Computed values

In experiments on SiO2 (P41212), the formation enthalpy is -909 kJ/mol (α-cristobalite, 298 K). alpha-cristobalite SiO2 (P41212) was studied in SevenNet-0 (machine-learned potential), where its E_form equals -2.85 eV/atom.

GeSiAs2O (No. 9) was studied in AM05 (remark: doubtful: it includes the strain energy of another functional's geometry), where its E_form equals -0.50 eV/atom.

As measured, Ag2O (Pn-3m) has a formation enthalpy of -30.56 kJ/mol (298 K). cubic disilver oxide (No. 224) was studied in PBE+D3(BJ) (remark: doubtful: it includes the strain energy of another functional's geometry), where its E_form equals -0.04 eV/atom.

Within DFT (PBEsol), ZrVTe3S5 (No. 1) is found to have an E_form of -0.59 eV/atom.

In3AlGa4As8 (No. 6) was studied in PET-OMAD-S (machine-learned potential), where its E_form equals -0.27 eV/atom.

Within DFT (PBEsol), Fe5Co4Pt (P4/mmm) is found to have an E_form of -0.04 eV/atom.

Tl2InSbS4 (No. 121) was studied in PET-MAD-S 1.6 (machine-learned potential), where its E_form equals -0.36 eV/atom.

Ti3Ta2Si3 (No. 40) was studied in r2SCAN+SOC (remark: doubtful: it includes the strain energy of another functional's geometry), where its E_form equals -0.71 eV/atom.

Within PET-MAD-S 1.6+D3(BJ) (machine-learned potential), a sheet of 3R-WS2 (R3m) (1 layer) is found to have an E_form of -0.92 eV/atom.

In the lab, CsI3 (Pnma) shows a formation enthalpy of -361 kJ/mol, or -0.935 eV/atom (orthorhombic). CsI3 (Pnma) was studied in DFT (PBE), where its E_form equals -1.00 eV/atom.

La2B4O8BrCl (No. 1) was studied in MACE-MPA-0 (machine-learned potential), where its E_form equals -2.85 eV/atom.

Within DFT (PBEsol), TiBi2AlO6 (No. 148) is found to have an E_form of -2.11 eV/atom.

Within DFT (PBEsol), In2GaAlS6 (No. 146) is found to have an E_form of -0.68 eV/atom.

Within DFT (PBEsol), Al8As3PSb4 (No. 160) is found to have an E_form of -0.24 eV/atom.

Co3Au (Pm-3m) was studied in PET-OMat-S (machine-learned potential), where its E_form equals 0.15 eV/atom.

SnSi5C6 (No. 8) was studied in DFT (PBE), where its E_form equals 0.01 eV/atom.